Crystal, Space group, System, Method, Remark, Result
calcium iron niobium oxide (Ca3FeNb2O9), P-3m1, -, GGA-PBEsol, -, average DOS within approximately ±0.4 eV of the Fermi level 0.160 states/eV per atom; DOS spin polarization near EF -86.22 %; maximum spin magnetic moment on a single atom 3.567 Bohr magnetons
Ru-Cu-Al compound Ru4CuAl3, P4/mmm, -, r2SCAN meta-GGA, -, average DOS within approximately ±0.4 eV of the Fermi level 0.905 states/eV per atom
barium calcium copper antimonide (BaCaCu8Sb4), C2/m, -, r2SCAN-L, -, average DOS within approximately ±0.4 eV of the Fermi level 0.376 states/eV per atom
Sc-Cr-Ni compound Sc2CrNi9, P4/mmm, uniaxial strain ε = +1% along [001], BEEF-vdW, -, average DOS within approximately ±0.4 eV of the Fermi level 1.012 states/eV per atom; DOS spin polarization near EF 33.26 %; maximum spin magnetic moment on a single atom 1.739 Bohr magnetons; elastic strain energy 0.538 meV atom⁻¹; uniaxial stress (tension positive) 1.427 GPa
chromium tantalum niobium carbide (CrTa4NbC6), P2/m, -, MS1, -, average DOS within approximately ±0.4 eV of the Fermi level 0.294 states/eV per atom; DOS spin polarization near EF -0.89 %; maximum spin magnetic moment on a single atom 2.473 Bohr magnetons
Y-Sc-Fe compound Y2ScFe9, R-3m, -, v2-sregTM, -, average DOS within approximately ±0.4 eV of the Fermi level 1.004 states/eV per atom; DOS spin polarization near EF -34.82 %; maximum spin magnetic moment on a single atom 2.384 Bohr magnetons
Nb4Ga2BC, P312, -, r2SCAN meta-GGA, -, average DOS within approximately ±0.4 eV of the Fermi level 0.358 states/eV per atom
MgMnPd2, R-3m, -, AM05, -, average DOS within approximately ±0.4 eV of the Fermi level 0.492 states/eV per atom; maximum spin magnetic moment on a single atom 3.847 Bohr magnetons
W-Ag-Rh-Al compound W4AgRhAl6, P-3m1, -, GGA-PBEsol, -, average DOS within approximately ±0.4 eV of the Fermi level 0.368 states/eV per atom
Pd7Ge2Si2, P3m1, -, LAK, -, average DOS within approximately ±0.4 eV of the Fermi level 0.308 states/eV per atom
Ag-Au-Al compound AgAuAl, Cmmm, -, DFT-LDA, -, average DOS within approximately ±0.4 eV of the Fermi level 0.243 states/eV per atom
ZrSnPtSe3Te3, Cm, -, r2SCAN+rVV10, -, average DOS within approximately ±0.4 eV of the Fermi level 0.186 states/eV per atom
ordered Al4.5In1.5N, P-3m1, -, r2SCAN+D3(BJ), -, average DOS within approximately ±0.4 eV of the Fermi level 0.320 states/eV per atom
NbW3S7Se, P3m1, pressurized to 2 GPa, LDA+SOC, -, average DOS within approximately ±0.4 eV of the Fermi level 0.221 states/eV per atom
TaW3Se8, P-6m2, +0.8% biaxial strain in the (0001) plane, r2SCAN+rVV10, -, average DOS within approximately ±0.4 eV of the Fermi level 0.197 states/eV per atom
sigma-Ta2Al, -, (110) in-plane biaxial strain of +1.2%, r2SCAN meta-GGA, -, average DOS within approximately ±0.4 eV of the Fermi level 0.583 states/eV per atom; elastic strain energy 5.380 meV atom⁻¹; direction-averaged in-plane stress σip (positive for tension) 4.133 GPa
Au-Al-Zn compound Au2Al3Zn, Pn-3m, -, r2SCAN meta-GGA, doubtful, average DOS within approximately ±0.4 eV of the Fermi level 0.339 states/eV per atom
La3V2N6, I4/mmm, -, GGA-PBEsol, -, average DOS within approximately ±0.4 eV of the Fermi level 0.235 states/eV per atom
Ni-Pd-Au-In compound Ni2Pd2Au3In2, P-1, "ordering with P-1 symmetry, 57% of pairs unlike", HSE06 hybrid DFT, -, average DOS within approximately ±0.4 eV of the Fermi level 0.304 states/eV per atom
Lu-In compound LuIn3, Pm-3m, -, TASK, -, average DOS within approximately ±0.4 eV of the Fermi level 0.379 states/eV per atom
V3Pd7, C2/m, no spin, DFT-LDA, -, average DOS within approximately ±0.4 eV of the Fermi level 1.179 states/eV per atom
niobium molybdenum silicide (NbMoSi), Pnma, -, GGA-PBEsol, -, average DOS within approximately ±0.4 eV of the Fermi level 0.681 states/eV per atom
vanadium tin telluride (VSn4Te10), P-3m1, -, rVV10, -, average DOS within approximately ±0.4 eV of the Fermi level 0.788 states/eV per atom; DOS spin polarization near EF 20.91 %; maximum spin magnetic moment on a single atom 1.955 Bohr magnetons
Ta-Ru-Zn compound Ta8Ru3Zn, P4/mmm, keeping the Zr8Ru3Zn lattice, GGA-PBEsol, -, average DOS within approximately ±0.4 eV of the Fermi level 0.965 states/eV per atom; elastic stiffness constant C11 131.1 GPa; elastic stiffness constant C12 119.0 GPa; elastic stiffness constant C13 68.94 GPa; elastic stiffness constant C33 21.62 GPa; elastic stiffness constant C44 40.19 GPa